Relaxed structures from a DFT study of randomly placed Sn atoms on W sites in W (Im-3m); 3.0 per 100 lattice sites

They can include metastable forms, forms that only their symmetry keeps from distorting, and reference structures, such as a clean host or a free molecule. Many lattices were held, and may come from another functional. Learned potentials proposed many of the starting structures, and made any amorphous part.

A periodic cell (6 Sn and 194 W atoms), relaxed in PBEsol with the lattice free:
200
Lattice="-3.147 -6.3009 -12.6089 3.1477 -12.6044 6.3056 -14.1861 -1.5776 4.7358" pbc="T T T"
W -4.732 -7.877 -11.024
W -6.293 -9.453 -9.461
W -6.289 -6.298 -9.451
W -3.145 -6.299 -9.456
W -3.151 -9.453 -9.444
W -1.58 -14.179 -7.875
W -7.862 -11.027 -7.869
W -4.719 -11.032 -7.884
W -1.573 -11.028 -7.887
W -7.862 -7.869 -7.878
W -4.724 -7.876 -7.883
W -1.58 -7.875 -7.871
W -4.723 -4.726 -7.877
W -14.226 -7.849 -7.829
W -10.997 -7.85 -7.844
W -0.01 -18.897 -6.303
W -6.298 -15.754 -6.296
W -3.151 -15.754 -6.303
W -12.613 -12.612 -6.275
W -9.487 -12.646 -6.334
W -6.259 -12.644 -6.333
W -3.137 -12.604 -6.299
W -3.143 -9.456 -6.302
W -15.77 -9.449 -6.274
W -12.618 -9.443 -6.295
W -9.49 -9.415 -6.323
W -6.263 -9.416 -6.341
W -12.61 -6.289 -6.283
W -9.447 -6.302 -6.293
W -6.303 -6.295 -6.3
W -3.154 -6.306 -6.301
W -7.875 -17.326 -4.743
W -4.715 -17.321 -4.724
W -1.572 -17.334 -4.726
W -14.188 -14.181 -4.708
W -11.041 -14.187 -4.733
W -7.876 -14.185 -4.727
W -4.716 -14.184 -4.731
W -1.568 -14.179 -4.721
W -14.182 -11.029 -4.7
W -11.025 -11.032 -4.707
Sn -7.88 -11.028 -4.725
W -4.733 -11.024 -4.722
W -1.583 -11.027 -4.729
W -14.185 -7.886 -4.713
W -11.035 -7.878 -4.717
W -7.875 -7.882 -4.722
W -4.714 -7.867 -4.73
W -1.577 -7.88 -4.725
W -7.864 -4.723 -4.728
W -4.723 -4.726 -4.725
W -1.579 -4.726 -4.741
W -12.62 -15.756 -3.152
W -6.297 -15.752 -3.154
W -3.144 -12.604 -3.155
W -0.012 -12.603 -3.152
W -12.619 -9.46 -3.153
W -3.138 -9.453 -3.156
W 0.003 -9.461 -3.152
W -9.454 -6.296 -3.151
W -3.158 -6.307 -3.152
W -6.299 -3.161 -3.159
W -3.161 -3.152 -3.151
W -9.5 -18.879 -3.119
W -6.258 -18.865 -3.119
W -9.46 -15.761 -3.138
W -3.152 -15.751 -3.148
W -0.012 -15.753 -3.15
W -12.622 -12.606 -3.141
W -9.496 -12.637 -3.118
W -6.261 -12.638 -3.122
W -9.492 -9.413 -3.107
W -6.259 -9.42 -3.121
W -15.765 -6.306 -3.147
W -12.612 -6.313 -3.13
W -6.304 -6.296 -3.145
W -11.076 -17.352 -1.605
W -7.84 -17.353 -1.605
W -14.195 -17.33 -1.569
W -4.713 -17.327 -1.572
W -14.19 -14.18 -1.566
W -7.843 -14.153 -1.604
W -4.711 -14.192 -1.578
W -1.574 -14.184 -1.577
W -11.072 -14.147 -1.605
W -14.186 -11.032 -1.565
W -11.04 -11.02 -1.562
W -7.884 -11.021 -1.592
W -4.718 -11.032 -1.558
W -1.564 -11.032 -1.582
W -14.187 -7.882 -1.582
W -11.034 -7.87 -1.577
W -7.883 -7.87 -1.567
W -4.722 -7.869 -1.584
W -1.581 -7.883 -1.578
W -14.184 -4.729 -1.571
W -11.032 -4.726 -1.586
W -7.877 -4.735 -1.589
W -4.717 -4.728 -1.577
W -1.568 -4.729 -1.576
W -1.576 -1.568 -1.574
W -12.621 -18.914 0.014
W -12.608 -15.76 0.014
Sn -9.46 -15.754 0.009
W -6.311 -15.766 -0.001
W -3.151 -15.763 0.005
W 0.002 -15.757 0.002
W -12.621 -12.598 0.01
W -9.469 -12.614 0.015
W -6.337 -12.637 -0.028
W -3.114 -12.641 -0.036
W 0.007 -12.603 -0.003
W -12.611 -9.458 -0.001
W -9.464 -9.467 0.006
W 0.004 -9.458 0.001
W -6.347 -9.412 -0.028
W -3.114 -9.413 -0.038
W -12.613 -6.304 0.012
W -9.452 -6.322 -0.014
W -6.301 -6.304 -0.001
W -3.159 -6.293 0.004
W -0.039 -6.34 0.04
W -9.491 -3.185 -0.036
W -6.262 -3.18 -0.045
W -3.15 -3.151 0.004
W -0.048 -3.115 0.043
W -14.223 -7.914 1.545
W -10.997 -7.923 1.54
W -7.837 -4.76 1.544
W -14.232 -4.691 1.543
W -11.039 -4.728 1.499
Sn -7.84 -1.535 1.54
W -11.075 -17.371 1.618
W -7.842 -17.368 1.618
W -4.718 -14.169 1.581
W -1.566 -14.187 1.574
W 1.568 -14.175 1.577
W -11.077 -14.144 1.619
W -7.849 -14.149 1.619
W -11.028 -11.03 1.583
W -7.875 -11.021 1.576
Sn -4.729 -11.026 1.578
W -1.584 -11.026 1.58
W 1.566 -11.031 1.574
W -7.88 -7.875 1.584
W -4.725 -7.885 1.573
W -1.571 -7.871 1.582
W -4.712 -4.744 1.585
W -1.583 -4.727 1.583
W -4.72 -1.577 1.57
W -9.46 -15.757 3.149
W -6.309 -6.309 3.147
W -3.155 -6.296 3.15
W -12.622 -15.754 3.174
W -6.3 -15.763 3.158
W -12.614 -12.594 3.162
W -9.47 -12.599 3.169
W -6.342 -12.638 3.184
W -3.116 -12.645 3.182
W 0.005 -12.608 3.152
W -12.617 -9.451 3.16
W -9.469 -9.452 3.154
W 0.014 -9.455 3.15
W -6.348 -9.419 3.197
W -3.114 -9.417 3.194
Sn -12.611 -6.304 3.159
W -9.468 -6.303 3.159
W -0.007 -6.306 3.167
W -12.614 -3.161 3.164
Sn -9.5 -3.195 3.199
W -6.268 -3.185 3.177
W -11.036 -14.182 4.742
W -7.893 -14.181 4.729
W -4.724 -14.181 4.734
W -1.564 -14.182 4.721
W -11.038 -11.041 4.732
W -7.893 -11.026 4.737
W -4.727 -11.016 4.715
W -1.562 -11.02 4.734
W 1.572 -11.029 4.728
W -7.879 -7.892 4.737
W -4.728 -7.871 4.731
W -1.571 -7.879 4.728
W -10.997 -7.926 4.777
W -7.85 -4.777 4.775
W -11.049 -4.741 4.838
W -9.481 -15.753 6.29
W -9.476 -12.601 6.314
W -6.34 -12.565 6.272
W -3.101 -12.554 6.269
W 0.009 -12.602 6.304
W -12.612 -9.461 6.321
W -9.459 -9.461 6.312
W -6.31 -9.451 6.323
W -12.624 -6.31 6.316
W -11.046 -14.175 7.884
W -7.923 -14.138 7.851
W -11.032 -11.031 7.888
W -7.888 -11.018 7.882
W -9.484 -12.609 9.466

A periodic cell (6 Sn and 194 W atoms), relaxed in PBEsol with the lattice free:
200
Lattice="0.0055 -6.3021 -12.607 -12.6072 -6.2971 3.1547 -6.3058 12.6031 -6.3002" pbc="T T T"
W -7.915 4.69 -17.373
W -9.461 3.147 -15.757
W -12.608 3.155 -15.755
W -6.3 3.168 -15.76
Sn -6.301 6.302 -15.752
W -12.61 0.024 -15.746
W -9.46 0.013 -15.746
W -17.298 -1.603 -14.21
W -14.171 -1.563 -14.171
W -11.02 -1.563 -14.172
W -7.869 -1.571 -14.177
Sn -4.722 -1.576 -14.185
W -17.296 1.619 -14.218
W -14.176 1.589 -14.178
W -11.03 1.579 -14.179
W -7.884 1.58 -14.17
W -4.717 1.567 -14.181
W -11.043 4.726 -14.175
W -7.919 4.692 -14.146
W -12.594 -6.304 -12.599
W 0.003 -6.302 -12.601
W -12.614 -3.152 -12.601
W -9.464 -3.15 -12.604
W -6.328 -3.196 -12.573
W -3.107 -3.192 -12.578
W -15.75 -3.142 -12.593
W -15.766 0.007 -12.606
W -12.62 0.006 -12.607
W -9.463 0.014 -12.616
W -6.332 0.038 -12.589
W -3.111 0.039 -12.565
W -15.751 3.16 -12.602
W -12.605 3.155 -12.604
W -9.458 3.155 -12.609
W -6.303 3.151 -12.611
W -9.463 6.305 -12.596
W -6.3 6.303 -12.61
W -11.061 -4.765 -11.064
W -7.843 -4.767 -11.06
W -1.604 -4.693 -11.064
W -11.071 -1.537 -11.07
W -7.844 -1.546 -11.066
W -14.184 -7.874 -11.025
W -11.035 -7.887 -11.031
W -7.874 -7.884 -11.031
W -4.732 -7.874 -11.03
W -14.176 -4.718 -11.036
W -4.722 -4.729 -11.024
W -17.298 -1.612 -10.984
W -14.183 -1.573 -11.03
W -4.705 -1.579 -11.047
W -17.296 1.619 -10.99
W -14.176 1.579 -11.018
W -11.038 1.586 -11.04
W -7.878 1.585 -11.03
W -4.718 1.587 -11.032
W -14.18 4.73 -11.028
W -11.03 4.73 -11.035
W -7.873 4.733 -11.037
W -4.726 4.725 -11.024
W -7.881 7.878 -11.018
W -12.589 -9.443 -9.459
W -9.445 -9.439 -9.456
W -12.601 -6.304 -9.453
W -6.283 -6.31 -9.457
W -3.139 -6.301 -9.456
Sn -9.453 -3.152 -9.455
W -15.745 0.008 -9.456
W -12.619 0.011 -9.463
W -9.479 -0.049 -9.492
W -6.239 -0.046 -9.493
W -15.76 3.161 -9.456
W -12.629 3.159 -9.465
W -9.502 3.187 -9.491
W -6.258 3.183 -9.498
W -12.609 6.308 -9.456
W -9.456 6.321 -9.46
W -6.311 6.313 -9.463
W -6.311 9.453 -9.453
W -9.451 -6.299 -9.449
W -6.304 -3.165 -9.445
W -15.745 -3.14 -9.447
W -12.601 -3.143 -9.448
W -3.162 -3.146 -9.447
W -3.131 -0.005 -9.445
W -14.17 -7.868 -7.869
W -11.025 -7.872 -7.877
W -7.879 -7.879 -7.877
W -14.183 -4.725 -7.866
W -4.724 -4.73 -7.876
W -14.193 -1.581 -7.884
W -4.707 -1.588 -7.884
W -1.573 -1.569 -7.876
Sn -7.835 1.537 -7.922
W -17.338 1.582 -7.875
W -14.188 1.58 -7.87
W -11.059 1.553 -7.914
W -4.722 1.571 -7.879
W -17.339 4.735 -7.879
W -14.192 4.741 -7.881
W -4.716 4.727 -7.87
W -11.069 4.775 -7.911
W -7.842 4.775 -7.91
W -11.036 7.884 -7.88
W -7.873 7.889 -7.875
W -11.068 -4.76 -7.837
W -7.837 -4.758 -7.841
W -1.61 -4.687 -7.841
W -11.071 -1.555 -7.842
W -7.839 -1.541 -7.841
W -12.603 -9.454 -6.3
W -12.606 -6.309 -6.301
W -9.456 -6.309 -6.292
W -6.303 -6.3 -6.3
W -15.744 -3.158 -6.302
W -12.605 -3.158 -6.287
W -9.449 -3.16 -6.308
W -6.289 -3.16 -6.294
W -3.148 -3.145 -6.298
W 0.004 -3.146 -6.295
W -15.799 -0.033 -6.338
W -12.594 -0.039 -6.333
W -9.485 -0.033 -6.264
W -6.255 -0.039 -6.262
W -3.14 -0.004 -6.299
W -3.144 3.14 -6.308
W -15.791 3.198 -6.339
W -12.571 3.192 -6.334
Sn -9.496 3.196 -6.253
W -6.261 3.188 -6.277
W -15.763 6.314 -6.298
W -12.619 6.323 -6.302
W -9.46 6.31 -6.298
W -6.309 6.317 -6.307
W -9.462 9.446 -6.307
W -6.315 9.447 -6.309
W -11.027 -7.862 -4.723
W -14.186 -4.718 -4.72
W -11.031 -4.723 -4.714
W -7.88 -4.723 -4.719
W -4.726 -4.724 -4.728
W -14.178 -1.568 -4.725
W -11.027 -1.593 -4.713
W -7.877 -1.589 -4.71
W -4.726 -1.577 -4.722
W -1.575 -1.577 -4.727
W -11.081 1.546 -4.682
W -7.856 1.532 -4.688
W -17.329 1.583 -4.724
Sn -14.186 1.58 -4.721
W -4.712 1.572 -4.723
W -17.343 4.738 -4.732
W -14.195 4.728 -4.719
W -4.722 4.725 -4.713
W -11.076 4.787 -4.673
W -7.854 4.769 -4.688
W -14.189 7.874 -4.722
W -11.037 7.895 -4.723
W -7.886 7.885 -4.726
W -4.733 7.875 -4.727
W -12.603 -6.302 -3.157
W -9.457 -3.152 -3.154
W -3.15 -3.151 -3.15
W -3.151 -0.01 -3.15
W -6.34 3.109 -3.169
W -3.111 3.109 -3.189
W -15.755 6.317 -3.155
W -6.337 6.352 -3.181
W -9.449 -6.301 -3.147
W -12.608 -3.161 -3.141
W -6.304 -3.153 -3.149
W -15.799 -0.035 -3.119
W -12.572 -0.042 -3.106
W -9.447 -0.008 -3.133
W -6.302 -0.015 -3.137
W -15.797 3.19 -3.113
W -12.582 3.195 -3.102
W -9.46 3.157 -3.137
W -14.178 -4.731 -1.577
W -11.032 -4.725 -1.573
W -7.881 -4.719 -1.572
W -14.182 -1.584 -1.571
W -11.028 -1.579 -1.568
W -7.879 -1.575 -1.573
W -4.72 -1.577 -1.573
W -1.574 -1.575 -1.586
W -14.179 1.583 -1.578
W -11.029 1.576 -1.565
W -7.885 1.568 -1.576
W -4.729 1.577 -1.573
W -1.568 1.567 -1.584
W -12.607 -6.297 0.007
W -9.452 -3.151 0.008
W -12.596 -3.148 0.003
W -6.301 -3.147 0.001
W -15.718 0.045 -0.016
W -9.455 -0.006 -0.002
W -6.303 -0.014 -0.002
W -3.162 -0.011 -0.007
W -11.029 -4.721 1.569

A periodic cell (6 Sn and 194 W atoms), relaxed in PBEsol with the lattice free:
200
Lattice="-0.0006 12.606 6.3046 0.0008 6.302 -12.6071 -15.7513 0.0002 0.0011" pbc="T T T"
W -15.744 6.302 -12.604
W -12.602 6.307 -12.591
W -9.448 6.303 -12.596
W -14.178 7.88 -11.036
W -11.027 7.876 -11.032
W -7.877 7.877 -11.034
W -4.724 7.891 -11.023
W -1.574 7.895 -11.024
W -15.742 6.313 -9.456
W -12.602 6.307 -9.454
W -9.452 6.31 -9.462
W -6.306 6.307 -9.458
W -3.152 6.294 -9.456
W -15.749 9.447 -9.451
W -3.149 9.436 -9.461
W -12.601 9.451 -9.452
W -9.452 9.453 -9.452
W -6.301 9.452 -9.453
W -12.59 12.594 -9.455
W -9.451 12.594 -9.455
W -15.71 12.568 -9.417
W -6.312 12.602 -9.448
W -3.189 12.565 -9.418
W -14.177 4.726 -7.876
W -11.067 4.767 -7.921
W -7.851 4.771 -7.912
W -1.535 4.765 -7.851
W -14.173 7.88 -7.881
W -11.03 7.882 -7.884
W -7.88 7.889 -7.882
W -4.727 7.89 -7.877
W -1.571 7.884 -7.88
W -14.171 11.027 -7.88
W -11.028 11.026 -7.877
W -7.878 11.029 -7.892
W -4.728 11.023 -7.887
W -1.576 11.021 -7.87
W -14.17 14.178 -7.864
W -11.025 14.171 -7.868
W -7.875 14.178 -7.882
W -4.733 14.176 -7.891
W -1.569 14.179 -7.896
W -4.754 4.773 -7.849
W -15.73 3.154 -6.302
W -12.592 3.159 -6.308
Sn -9.465 3.161 -6.291
W -6.326 3.156 -6.298
W -3.153 3.157 -6.298
W -15.744 6.31 -6.308
W -12.611 6.31 -6.3
W -9.446 6.302 -6.303
W -6.3 6.314 -6.304
W -3.147 6.319 -6.305
W -9.455 9.444 -6.306
W -6.302 9.44 -6.308
W -12.597 9.453 -6.302
W -3.145 9.452 -6.311
W 0.001 9.45 -6.305
W -15.748 12.596 -6.294
W -12.603 12.604 -6.305
W -9.457 12.601 -6.313
W -6.305 12.6 -6.299
W -3.143 12.596 -6.31
W -15.744 15.758 -6.302
W -12.602 15.755 -6.295
W -9.456 15.758 -6.291
W -6.307 15.765 -6.322
W -3.146 15.758 -6.295
W -4.756 4.767 -4.752
W -1.531 4.772 -4.752
W -7.919 10.989 -4.769
W -4.685 10.982 -4.772
W -1.53 14.144 -4.776
W -7.918 14.216 -4.772
W -4.722 14.185 -4.817
W -4.763 17.379 -4.763
W -1.535 17.374 -4.763
W -14.174 4.73 -4.725
W -11.067 4.762 -4.684
W -7.844 4.77 -4.687
W -14.173 7.878 -4.724
W -11.027 7.888 -4.731
W -7.878 7.88 -4.724
W -4.724 7.876 -4.73
W -1.573 7.889 -4.721
W -14.176 11.028 -4.732
W -11.034 11.029 -4.722
W -1.565 11.021 -4.731
W -14.165 14.177 -4.727
W -11.037 14.181 -4.734
W -14.164 17.332 -4.724
W -11.026 17.332 -4.741
W -7.888 17.34 -4.732
W -9.442 3.16 -3.155
W -15.742 6.307 -3.166
W -6.304 6.317 -3.152
W -3.152 6.292 -3.16
W -9.459 9.447 -3.161
W -3.142 9.446 -3.161
W -15.748 9.453 -3.161
W -12.603 9.454 -3.16
W -12.595 12.606 -3.168
W -9.438 12.6 -3.17
Sn -6.295 12.597 -3.165
W -12.617 15.76 -3.16
W -6.281 15.75 -3.162
Sn -3.146 15.759 -3.152
W -0.012 15.757 -3.154
W -6.287 3.148 -3.144
W -12.614 3.159 -3.145
Sn -3.145 3.155 -3.148
W -0.008 3.152 -3.147
W -12.604 6.307 -3.147
W -9.454 6.312 -3.142
W -6.303 9.46 -3.146
W -15.748 12.597 -3.146
W -3.157 12.616 -3.149
W -9.451 15.762 -3.142
W -14.167 1.583 -1.575
W -11.027 1.586 -1.559
W -7.884 1.582 -1.563
W -14.162 4.727 -1.577
W -11.028 4.728 -1.563
W -7.886 4.728 -1.564
W -14.172 7.877 -1.579
W -11.025 7.868 -1.583
W -7.875 7.865 -1.576
W -4.73 7.879 -1.58
W -1.572 7.89 -1.568
W -14.179 11.034 -1.588
W -11.039 11.019 -1.571
W -1.566 11.031 -1.585
W -14.18 14.182 -1.58
W -11.07 14.155 -1.618
W -7.879 14.188 -1.58
W -4.763 1.54 -1.538
W -1.533 1.541 -1.536
W -4.769 4.762 -1.54
W -1.534 4.763 -1.541
W -7.908 10.983 -1.548
W -4.689 10.99 -1.538
W -1.528 14.144 -1.546
W -4.721 14.179 -1.502
W -6.311 0.006 0.002
W -15.744 3.142 0.013
W -3.15 3.143 -0.004
W -12.601 3.154 0.004
W -9.453 3.152 -0.003
W -6.307 3.154 0.012
W -15.71 6.271 -0.03
W -12.594 6.293 -0.001
W -9.45 6.295 0.003
W -6.314 6.307 0.001
W -3.189 6.272 -0.031
W -12.626 9.414 -0.036
W -9.418 9.416 -0.035
W -6.302 9.45 0.01
W -15.722 9.492 -0.038
W -3.182 9.483 -0.032
W -12.647 12.633 -0.038
W -9.416 12.648 -0.03
W -6.291 12.593 -0.003
W -3.143 12.597 0.01
W 0.001 12.607 0.004
W -14.169 4.721 1.575
W -11.026 4.731 1.581
W -7.878 4.724 1.575
W -4.733 4.723 1.585
W -1.574 4.734 1.589
W -14.191 7.873 1.584
W -11.037 7.884 1.58
W -7.866 7.87 1.581
W -4.718 7.877 1.575
Sn -1.575 7.877 1.58
W -14.155 11.038 1.579
Sn -11.024 11.03 1.576
W -7.891 11.022 1.591
W -4.741 11.026 1.586
W -1.565 11.013 1.573
W -11.066 14.133 1.62
W -4.756 14.144 1.561
W -1.537 14.136 1.551
W -14.182 14.19 1.574
W -7.847 14.158 1.62
W -12.629 9.414 3.191
W -9.417 9.412 3.19
W -15.721 9.489 3.189
W -6.302 9.452 3.156
W -3.186 9.499 3.197
W -15.75 12.607 3.158
W -12.64 12.636 3.198
W -9.419 12.635 3.202
W -6.298 12.593 3.154
W -3.153 12.624 3.156
W -14.182 11.033 4.743
W -11.03 11.034 4.721
W -7.871 11.032 4.74
W -4.728 11.023 4.729
W -1.572 11.033 4.727
W -3.149 12.604 6.305
